We ran HSE06 on a 2D sheet of ZrSnTi2Se8 (remark: doubtful: it includes the strain energy of another functional's geometry) and found that its mixing enthalpy ΔH_mix with respect to ZrTiSe4 and SnTiSe4 in the same 2D structure is 10.93 meV atom⁻¹.